DFT results

With HISS, we obtain for RuIn3 in P42/mnm (+1.2% shear strain between [001] and [110]) a calculated direct band gap of 1.218 eV, an elastic strain energy of 0.761 meV atom⁻¹ and a shear stress σs of 0.924 GPa.

With r2SCAN+rVV10, we obtain for In2Al2P3As in P3m1 a volume per atom of 23.4 Å^3/atom.

With HISS, we obtain for NbCuZn2 intermetallic in P4/mmm a lowest Γ-point phonon frequency excluding acoustic modes (imaginary reported as negative) of 136.5 cm^-1.

Calculations on BaCa4Mg intermetallic in P4/mmm with HSE06 hybrid DFT (remark: doubtful: it relaxed to a cell whose proportions differ from the given one's by over 8%) yield a volume per atom of 43.6 Å^3/atom.

Calculations on TiSiO4 in I41md with r2SCAN+rVV10 yield a formation energy from the elements of -3.08 eV atom⁻¹.

With DFT (PBEsol), we obtain for the rubidium silver bromide RbAgBr2 in P4/nmm (remark: without LO-TO splitting) a highest phonon wavenumber at q = 0 (without LO–TO splitting) of 170 cm^-1.

With DFT (PBEsol), we obtain for the lead hafnium tin oxide Pb3Hf2SnO9 in P3m1 a hole conductivity effective mass (directional harmonic mean) of 0.926 m_e, a GH of 61.86 GPa, a modulus of elasticity (Hill average) of 161.6 GPa, a single-crystal elastic constant C11 of 250.6 GPa and a single-crystal elastic constant C12 of 102.5 GPa.

With SCAN, we obtain for the silver nickel silicide AgNi2Si in I4/mcm (remark: doubtful: it includes the strain energy of another functional's geometry) a formation energy from the elements of -0.08 eV atom⁻¹.

Calculations on Ga2O3 in Pbcn (+2% biaxial strain in the (100) plane) with r2SCAN meta-GGA yield a cell length a of 7.210 Å, a lattice parameter b of 5.096 Å, a c of 5.213 Å, a crystallographic density Dx of 6.500 g/cm³, a mean nearest-neighbour (NN) spacing of 1.955 Å and a distance from oxygen to the closest atom in its first coordination shell of 1.949 Å. When unstrained Ga2O3 (α, R-3c) is measured, the density is 6.44 g/cm³ (X-ray density).

With DFT (PBEsol), we obtain for titanium tin carbide in R3m (remark: without LO-TO splitting) a highest phonon wavenumber at q = 0 (without LO–TO splitting) of 630 cm^-1.

Calculations on the lithium silver chloride Li3AgCl4 in I-42m with MACE-MPA-0 (machine-learned potential) (remark: without LO-TO splitting) yield a highest phonon wavenumber at q = 0 (without LO–TO splitting) of 335 cm^-1.

With r2SCAN meta-GGA, we obtain for indium in I4/mmm ((100) biaxial strain, ε = +1.5%) a c of 5.158 Å, a crystallographic density Dx of 7.126 g/cm³, a mean nearest-neighbour (NN) spacing of 3.180 Å, a distance from indium to the closest atom in its first coordination shell of 3.180 Å, a first-shell In bond distance (max.) of 3.441 Å and a relative change in the (100) interplanar spacing of -1.139 %. In experiments on unstrained In (I4/mmm), the density is 7.289 g/cm³ (293 K). In experiments on unstrained In (In type, tI2, I4/mmm), a = 3.253, c = 4.947 Å (298 K).

With HSE06 hybrid DFT, we obtain for CdRh2Sn in Fm-3m (remark: without LO-TO splitting) a highest phonon wavenumber at q = 0 (without LO–TO splitting) of 182 cm^-1.

With r2SCAN meta-GGA, we obtain for TaAu3Al2 intermetallic in P4/mmm a ρλ along the c-axis of 14.06 10⁻¹⁶ Ω m².

With MACE-MPA-0 (machine-learned potential), we obtain for TiRuNi2 in P4/mmm a single-crystal elastic constant C44 of 145.6 GPa, a Poisson's ratio (Hill) of 0.299, a speed of sound (longitudinal, polycrystalline) of 5.974 km s⁻¹, a transverse elastic wave velocity in the polycrystal of 3.199 km s⁻¹ and a ΘD (elastic) of 455.5 K.

With MACE-MPA-0 (machine-learned potential), we obtain for the potassium sodium lithium phosphide KNaLiP in R3m a formation energy from the elements of -0.38 eV atom⁻¹.

With HSE06 hybrid DFT, we obtain for the scandium hafnium niobium germanide Sc2HfNbGe2 in P-4m2 a calculated band gap Eg of 0.00 eV.

With HSE06 hybrid DFT, we obtain for the gallium indium aluminum nitride GaIn2AlN4 in Cmmm a calculated direct band gap of 1.770 eV.

With PBEsol+DMFT, we obtain for Y2FeZnO6 in R-3 (on the lattice of La2FeZnO6) a largest persistent d-electron local moment in the paramagnet of 2.112 μ_B and a maximum short-time (τ = 0) d-shell moment of 2.401 μ_B.

Calculations on the tantalum molybdenum antimonide Ta3Mo3Sb2 in R32 (lattice parameters set to V3Mo3Sb2 values) with r2SCAN+SOC yield a calculated band gap Eg of 0.00 eV.

Calculations on the zinc germanide Zn2Ge in Fm-3m (lattice parameters set to Zn2Si values) with r2SCAN meta-GGA yield a lowest Γ-point phonon frequency excluding acoustic modes (imaginary reported as negative) of 145.2 cm^-1.

With DFT (PBEsol), we obtain for the scandium indium nitride Sc2InN3 in I4/mmm ((001) biaxial strain, ε = +2.25%) an elastic strain energy of 12.78 meV atom⁻¹ and a mean biaxial stress (tension positive) of 7.573 GPa.

Calculations on NaClF in I4/mmm with SevenNet-0 (machine-learned potential) yield a formation energy from the elements of -1.75 eV atom⁻¹.

Calculations on silver gallium telluride in I-42d (-0.75% strain applied along the [110] axis) with DD-RSH-CAM yield a calculated direct band gap of 1.360 eV. When unstrained AgGaTe2 (chalcopyrite, I-42d) is measured, the band gap is 1.32 eV (direct).